Calculated properties

[HSE06] hexagonal Zr3PtPd2Al3 [P-62m]: calculated band gap = 0.0 eV
[HSE06] monoclinic Sr4SbBr5 [C2/m]: calculated band gap = 2.2 eV
[HSE06] (0001)-oriented hexagonal CoAl3 surface [P63/mmc], 3.7 Å thick film: calculated band gap = 0.0 eV
[PBEsol] monoclinic LiH4PCO3 [P21/c]: calculated band gap = 6.0 eV
[PBEsol] cubic ordered Ta0.75Nb0.25Fe3 [Im-3m]: calculated band gap = 0.0 eV
[AM05] (11-20)-oriented hexagonal LaCo2 surface [P6/mmm], 3.9 Å thick film: calculated band gap = 0.0 eV
[r2SCAN] (010)-oriented monoclinic CsBC2F8 surface [P21/m], 3.8 Å thick film: calculated band gap = 6.7 eV
[HSE06] (110)-oriented orthorhombic Fr2Te3 surface [Cmc21], 13.9 Å thick film: calculated band gap = 1.6 eV
[rVV10] hexagonal Sc6IrSe2 [P-62m]: calculated band gap = 0.0 eV
[PBEsol+DMFT] Mn3Ga, thin (10-10)-oriented layer, with a thickness of about 9 Å (remark: not the ground state): calculated band gap = 0.0 eV
[r²SCANh] orthorhombic Ba6Hf3ZrO14 [Amm2]: calculated band gap = 4.8 eV
[PBEsol+DMFT] rhombohedral Mn2FePd3Ni3 [R32] (remark: not the ground state): calculated band gap = 0.0 eV